Simulation summary

Formula, Symmetry, System, Functional, Energy relative to the unstrained structure [meV per atom], Tension-positive uniaxial stress [GPa]
wurtzite beryllium monoxide, No. 186, "+3% uniaxial strain along [0001], other dimensions held", Tersoff (force field), 9.992, 14.09